formula & symmetry & system & functional & remark & result & observed \\
\hline
rutile (titania) & - & (0 0 1) slab, t$_{film}$ = 7.4 Å & rigid-ion Morse (force field) & - & γ$_{surf}$ 2.25 J/m^2 & TiO2 (rutile, P42/mnm): mean surface energy = 2.2 J/m² (calorimetry) \\
diamond-cubic Ge & Fd-3m & neutral Ge interstitial, 32-atom cell, from the pure elements & DFT (PBE) & - & formation energy E$_{f}$ 3.33 eV & - \\
Sn$_{2}$SiGeO$_{8}$ & #1 & - & DFT (PBE) & doubtful & directionally averaged hole effective mass (harmonic mean) 4.687 m0 & - \\
Heusler SnTiRu$_{2}$ & - & (1 1 0) slab, t$_{film}$ = 8.8 Å & r2SCAN meta-GGA & doubtful & average DOS within approximately ±0.2 eV of the Fermi level 0.499 states/eV per atom & - \\